DFT results

- InGa2Al3Sb6 (space group P31m), -2.4% uniaxial strain along [0001]: DFT (PBE) (remark: doubtful: the gap is so narrow that the bands may be inverted) electron band mass 0.05 m₀